compound & space group & case & theory & result \\
\hline
CsAgHfF6 & P312 & +6.75% shear strain between [1-100] and [11-20] & HSE06 & avg. NN distance r$_{NN}$ 2.173 Å; shortest bond length from Ag to its first coordination sphere 2.484 Å; d$_{max}$ from Ag to its first coordination shell 2.540 Å \\
YZr$_2$N$_3$ (yttrium zirconium nitride) & I4/mmm & (001) in-plane biaxial strain of +1%, no out-of-plane cell relaxation & r2SCAN & avg. NN distance r$_{NN}$ 2.287 Å; shortest bond length from Y to its first coordination sphere 2.365 Å; d$_{max}$ from Y to its first coordination shell 2.402 Å \\